{"formula": "MoW4CAs4", "sg": "P3m1, no. 156", "xc": "LAK", "density of states within about 0.2 eV of the Fermi level [states/eV per atom]": 0.361}
{"formula": "Mo3W2Nb", "sg": "C2/m, no. 12", "case": "+0.8% (010) biaxial strain", "xc": "rev-vdW-DF2", "density of states within about 0.2 eV of the Fermi level [states/eV per atom]": 0.471}